Relaxed structures from a DFT study of Sc on Hf's site next to Si on Hf's site in HfO2 (P21/c)

They can include metastable forms, forms that only their symmetry keeps from distorting, and reference structures, such as a clean host or a free molecule. Many lattices were held, and may come from another functional. Learned potentials proposed many of the starting structures, and made any amorphous part.

A supercell with the defect (46 Hf, 96 O, 1 Sc and 1 Si atoms, charge -2, net moment 1 μB), relaxed in HSE06:
144
Lattice="-4.2489 10.3633 -5.2169 4.2489 10.3633 5.2169 11.0918 -5.1816 -5.2374" pbc="T T T"
Sc 7.674 5.414 -8.993
O 6.146 6.536 -7.941
O 6.606 3.803 -7.725
O 6.657 9.034 -7.724
O 8.48 0.879 -7.046
Si 9.604 4.795 -6.953
O 8.411 5.945 -6.996
O 3.367 6.049 -7.032
O 8.477 11.238 -7.034
Hf 5.103 4.972 -6.772
Hf 5.092 10.146 -6.766
Hf 7.269 2.349 -6.332
Hf 2.196 7.561 -6.312
Hf 7.303 7.55 -6.314
O 9.001 3.514 -6.057
O 9.034 8.609 -6.057
O 9.011 -1.712 -6.027
O 3.917 3.467 -6.029
O 3.92 8.643 -6.041
O -1.222 8.695 -5.968
O 10.815 -3.893 -5.385
O 5.739 1.255 -5.358
O 10.841 1.251 -5.356
O 0.624 11.616 -5.368
O 10.852 11.64 -5.35
O 0.629 6.446 -5.326
O 5.74 6.431 -5.339
O 5.744 11.611 -5.347
O 10.928 6.538 -5.208
O 1.114 9.116 -5.17
O 6.223 3.924 -5.111
O 6.23 9.096 -5.126
O 8.066 1.727 -4.467
O 2.939 6.904 -4.431
O 8.037 6.909 -4.422
O -2.175 12.087 -4.42
O 2.949 12.062 -4.446
O 8.048 12.089 -4.423
Hf 9.779 -2.386 -4.152
Hf 9.8 7.946 -4.162
Hf 9.773 13.183 -4.156
Hf 4.654 2.819 -4.143
Hf 9.811 2.832 -4.144
Hf -0.411 7.988 -4.123
Hf 4.652 7.994 -4.144
Hf -0.465 13.162 -4.128
Hf 4.634 13.16 -4.14
Hf 6.896 0.229 -3.721
Hf 12.004 0.227 -3.72
Hf 1.755 5.406 -3.678
Hf 6.877 5.398 -3.699
Hf 11.969 5.393 -3.741
Hf 1.723 10.564 -3.658
Hf 6.888 10.574 -3.705
Hf 11.996 10.583 -3.721
Hf 6.866 15.761 -3.69
O 8.601 -0.867 -3.429
O 3.475 4.316 -3.418
O 8.587 4.306 -3.418
O 3.523 9.513 -3.432
O 8.601 9.501 -3.434
O 3.47 14.67 -3.403
O 8.579 14.679 -3.428
O -1.667 9.431 -3.294
O 5.324 1.336 -2.753
O 0.31 11.806 -2.788
O 10.432 1.347 -2.744
O 0.153 6.473 -2.724
O 5.305 6.522 -2.729
O 10.393 6.5 -2.689
O 5.328 11.703 -2.735
O 10.419 11.675 -2.746
O 5.306 16.888 -2.718
O 0.834 8.905 -2.644
O 5.799 -1.334 -2.528
O 0.672 3.84 -2.49
O 5.776 3.851 -2.498
O 10.872 3.853 -2.463
O 5.81 9.024 -2.505
O 10.908 9.009 -2.515
O 5.777 14.215 -2.489
O 0.675 14.265 -2.472
O 2.522 0.884 -1.828
O 7.632 0.883 -1.843
O 7.606 6.047 -1.814
O 2.494 6.068 -1.818
O 12.728 6.062 -1.841
O 2.538 11.229 -1.814
O 7.624 11.232 -1.818
O 2.519 16.449 -1.814
Hf 9.335 10.128 -1.561
Hf 4.232 -0.215 -1.541
Hf -0.888 4.96 -1.521
Hf 4.202 4.973 -1.526
Hf 9.33 4.967 -1.523
Hf 4.228 10.144 -1.54
Hf -0.888 15.328 -1.515
Hf 4.203 15.318 -1.518
Hf 1.337 2.362 -1.067
Hf 6.438 2.367 -1.082
Hf 11.553 2.377 -1.089
Hf 11.559 7.545 -1.095
Hf 1.29 7.622 -1.093
Hf 6.439 7.551 -1.085
Hf 1.289 12.682 -1.088
Hf 6.451 12.741 -1.092
Hf 1.328 17.943 -1.067
O 3.043 3.473 -0.817
O 8.148 3.465 -0.8
O 13.246 3.48 -0.812
O 3.064 8.642 -0.806
O 8.162 8.634 -0.816
O 3.03 13.831 -0.798
O 4.885 6.432 -0.115
O 9.985 6.434 -0.104
O 4.906 11.617 -0.129
O 0.242 3.931 0.12
O 5.355 3.923 0.115
O 10.452 3.922 0.126
O 5.367 9.104 0.108
O 10.466 9.112 0.091
O 0.235 14.33 0.113
O 5.357 14.292 0.112
O 0.21 19.464 0.08
O 0.347 8.977 0.263
O 2.112 6.86 0.789
O 7.192 6.895 0.794
O 12.291 6.901 0.792
O 2.159 12.011 0.775
O 7.201 12.081 0.788
O 2.083 17.26 0.8
Hf 3.78 7.991 1.078
Hf 8.907 7.987 1.071
Hf 3.784 13.162 1.071
Hf 5.996 5.397 1.538
Hf 6.011 10.581 1.52
O 2.611 4.309 1.819
O 2.627 9.481 1.821
O 7.725 9.479 1.803
O 2.599 14.649 1.816
O 4.444 6.534 2.502
O 4.462 11.692 2.485
O 4.943 9.04 2.717
Hf 3.353 10.151 3.682
